compound, space group, method, result
Li2CoBeP2, P-4m2, r2SCAN, density 3.12 g/cm³; cohesive energy 3.65 eV/atom; states at Fermi level 0.409 per eV per atom
Li2CaGe2, I4/mmm, PBE, density 3.26 g/cm³; energy above competing phases 31 meV/atom; cohesive energy 2.98 eV/atom; states at Fermi level 0.30 per eV per atom